1. gaseous InOI, name: iodooxoindium: B2GP-PLYP-D3(BJ)//ωB97X-D3(BJ) (remark: not checked against measurements; probably a little low, as the bonds to iodine come out too short) vertical electron affinity 1.00 eV, vertical photodetachment energy of the anion 3.08 eV
2. gaseous AlFI2, name: fluorodiiodoaluminium: r²SCAN-D4//ωB97X-D3(BJ) (remark: not checked against measurements) vertical electron affinity 0.36 eV, adiabatic electron affinity (EA_a) 1.68 eV, vertical photodetachment energy of the anion 2.66 eV
3. gaseous PtH, name: platinum monohydride: B2GP-PLYP-D3(BJ)//ωB97X-D3(BJ) (remark: not checked against measurements; includes a large, rough spin-orbit shift) vertical electron affinity 1.46 eV, adiabatic electron affinity (EA_a) 1.46 eV, vertical photodetachment energy of the anion 1.46 eV
4. gaseous TeI3, name: tellurium triiodide: PBE0-D3(BJ)//ωB97X-D3(BJ) (remark: not checked against measurements; probably a little low, as the bonds to iodine come out too short) vertical electron affinity 2.85 eV, vertical photodetachment energy of the anion 3.70 eV